DFT results

Crystal  Space group  System  Method  Remark  Result
delta-SnAu  P6_3/mmc, no. 194  averaged over orientations, single crystal with fully diffuse surfaces  r2SCAN + a Boltzmann size-effect model  not checked against measurements; its bulk resistivity comes from a calculation that missed its lab check  thin-film resistivity at 295 K (5 nm thick) 22.4 μΩ cm; thin-film resistivity at 295 K (10 nm thick) 17.2 μΩ cm; thin-film resistivity at 295 K (20 nm thick) 14.4 μΩ cm; thin-film resistivity at 295 K (50 nm thick) 12.8 μΩ cm
the gas-phase dissociative electron attachment e⁻ + RuH(PF3)3 → RuH(PF3)2 + PF3⁻  -  -  ωB97M-V//ωB97X-D3(BJ)  not checked against measurements  thermochemical threshold energy at 0 K 1.97 eV
amorphous In-Ga-Zn oxide (In:Ga:Zn = 2:1:2)  -  O atom (neighbours Ga at 1.87 Å (which has 5 O), Zn at 1.97 Å (4 O), In at 2.23 Å (5 O), In at 2.31 Å (6 O); 2.96 Å from the defect) at an O vacancy (charge 0; the missing O was bonded to 2 In and 2 Zn; nearest metals Zn at 1.6 Å, Zn at 1.7 Å, In at 1.9 Å, In at 2.6 Å and Ga at 3.4 Å), 1 eV broadening, energy scale calibrated to ZnO's measured peak  LAK with a full core hole on r2SCAN geometries  not checked against measurements; a learned potential made the glass  peak cross-section of the O K-edge absorption (1st of 2 peaks) 0.93 Mb; peak cross-section of the O K-edge absorption (2nd of 2 peaks) 1.09 Mb
dimerized (100) surface of Si0.5Ge0.5 with (2×1) periodicity and one hydrogen atom adsorbed on each dimer atom  -  N atom (in C2H6N; bonded to 2 C, and to Si of the surface) of reacted Sn(NMe2)4 (split into C6H18N3Sn (on Ge) and C2H6N (on Si)), coverage 0.82 per nm²  r2SCAN ΔSCF on r2SCAN+rVV10 geometries  not checked against measurements; one random arrangement of the alloy; other products may be lower  core-level N 1s binding-energy shift (relative to N bonded to 2 C and Sn in gaseous Sn(NMe2)4) -0.59 eV; initial-state part of the N 1s shift (relative to N bonded to 2 C and Sn in gaseous Sn(NMe2)4) 0.63 eV; final-state (screening) part of the N 1s shift (relative to N bonded to 2 C and Sn in gaseous Sn(NMe2)4) -1.22 eV
the gas-phase dissociation Se(OH)(OEt) → Se(OEt) + OH  -  -  B2GP-PLYP-D3(BJ)//ωB97X-D3(BJ)  not checked against measurements  bond dissociation energy at 0 K 2.80 eV
a-In-Zn-O (cation ratio In:Zn = 2:1)  -  H on metal at an O vacancy holding two H (charge 0)  HSE06 on r2SCAN geometries  such values missed their lab check, which had only other elements; a learned potential made the glass; some sites aren't minima in HSE06  size of the quadrupole coupling C_Q of ²H (mean over 4 sites) 0.059 MHz; size of the quadrupole coupling C_Q of ²H (lowest of 4 sites) 0.047 MHz; size of the quadrupole coupling C_Q of ²H (highest of 4 sites) 0.079 MHz; scatter (1σ) of the size of the quadrupole coupling C_Q of ²H (over 4 sites) 0.014 MHz
gaseous Ir(C5Me5)(CO)2  -  name: dicarbonyl(pentamethylcyclopentadienyl)iridium  ωB97X-D3(BJ)  -  shortest Ir-C distance (center to ligand) 1.860 Å; longest Ir-C distance (center to ligand) 2.279 Å; C-Ir-C angle 90 degrees; C-Ir-C5Me5 angle 135 degrees
Co(CO)4 adsorbed on the Co(0001) surface  -  -  optB88-vdW//rev-vdW-DF2  the same calculation in rev-vdW-DF2 missed its lab check; a ligand is bound by another atom than usual  adsorption energy (negative if bound) -3.37 eV; formation energy (against Co(s), CH4(g), H2O(g) and H2(g)) 4.85 eV